Calculated properties

When IrGe₄ (P3₁21, No. 152) ((0001) in-plane biaxial strain of -4.5%) is calculated with HSE06, the calculated band gap is 0.00 eV. When P (P42/mnm) is calculated with HSE03, the calculated band gap is 0.00 eV. In experiments on P (black phosphorus, Cmce), the band gap is 0.3 eV (bulk). We ran HISS on C₈H₅NiS₅ (P2₁, No. 4) (under an applied pressure of 3 GPa) and found that its calculated band gap is 1.38 eV. We ran MS0 on PtSi2O4 (P21/c) (-3% uniaxial strain along [100], other dimensions held) and found that its calculated band gap is 1.27 eV. When Cs₆OSe₂ (P3̄m1, No. 164) (under an applied pressure of 0.5 GPa) is calculated with HSE06, the calculated band gap is 2.85 eV. When ordered Ga₀.₅Al₀.₅P₀.₅As₀.₅ (P3m1, No. 156) (under biaxial strain of +3% in the (0001) plane, other dimensions fixed) is calculated with GW (G₀W₀@PBE), the calculated band gap is 1.29 eV. When Ti₂Mn₂CSi₂ (I4/mmm, No. 139) is calculated with LDA, the calculated band gap is 0.00 eV. When AlTlCs₂Cl₆ (Fm3̄m, No. 225) ((111) in-plane biaxial strain of -0.75%) is calculated with HSE06, the calculated band gap is 4.82 eV. We ran r²SCAN on CoPO (P2₁3, No. 198) and found that its calculated band gap is 1.72 eV. When Cl3F (Cmc21) is calculated with HSE06+D3, the calculated band gap is 4.41 eV. We ran HSE06 on B₂SbAs (Cm, No. 8) (44% unlike-species pairs, Cm ordering) and found that its calculated band gap is 1.30 eV. We ran HSE12s on AuAgNa₂Se₂ (P6̄m2, No. 187) (using the Na₂AgAuTe₂ cell parameters) and found that its calculated band gap is 0.00 eV. We ran r²SCAN on Pd3Cu7 (C2/m) (-2.4% uniaxial strain along [001]) and found that its calculated band gap is 0.00 eV. When Pd₅Ti₃ (P4/mmm, No. 123) ([100] axis strained by +2.4%, remaining dimensions unchanged) is calculated with SOGGA, the calculated band gap is 0.00 eV. We ran LDA on Au₃AsSe₄ (P4̄3m, No. 215) and found that its calculated band gap is 0.00 eV. We ran HSE06 on Ca2Ni3Ga (R-3m) and found that its calculated band gap is 0.00 eV. When CuIr₈ (I4/mmm, No. 139) is calculated with LDA, the calculated band gap is 0.00 eV. When In₂B₄P₃Sb₃ (P3m1, No. 156) is calculated with LDA, the calculated band gap is 0.00 eV. We ran PBEsol on BiSr₂AsO₂Te₃ (Cm, No. 8) (using the Sr₂BiSbO₂Te₃ cell parameters) and found that its calculated band gap is 0.74 eV. When BiSrF₅ (Immm, No. 71) is calculated with HSE06, the calculated band gap is 5.16 eV. We ran r2SCAN+D3(BJ) on S (P2₁/c, No. 14) ((010) in-plane biaxial strain of +2%) and found that its calculated band gap is 2.54 eV. Experiment gives unstrained S (Fddd) a band gap of 2.5 eV. We ran WC on NbTi₂Sb (Ama2, No. 40) ((001) in-plane biaxial strain of -1.5%) and found that its calculated band gap is 0.00 eV. We ran HSE06@PBE on LiCaH3 (Pm-3m) and found that its calculated band gap is 2.36 eV. We ran PBEsol+DMFT on Mo2Pd3Au3 (Pmmn) and found that its calculated band gap is 0.00 eV. When Zr₆Ag₇F₃₁ (R3̄, No. 148) (+1% axial strain in the [112̄0] direction) is calculated with r²SCAN, the calculated band gap is 3.28 eV. When C₄H₅BrN₂O (P1̄, No. 2) is calculated with r2SCAN+rVV10, the calculated band gap is 4.18 eV. When ordered HfZrCSe₀.₅S₀.₅ (P6̄m2, No. 187) (37% unlike-species pairs, P6̄m2 ordering) is calculated with r²SCAN, the calculated band gap is 0.00 eV. We ran HSE06+D3 on C₁₀H₈N₂S₂ (P2₁/c, No. 14) (under an applied pressure of 1.5 GPa) and found that its calculated band gap is 3.54 eV. We ran HSE06 on Sr2Pt3Ag4 (Fmmm) and found that its calculated band gap is 0.00 eV. We ran LDA on SnGa (P6̄m2, No. 187) and found that its calculated band gap is 0.00 eV. We ran r2SCAN+D3(BJ)-ATM on C₉H₅F₃MoO₃ (P1, No. 1) (under an applied pressure of 4 GPa) and found that its calculated band gap is 3.34 eV. When ordered Cd₀.₂Hg₀.₈S₀.₆Te₀.₄ (Imm2, No. 44) is calculated with r²SCAN, the calculated band gap is 0.00 eV.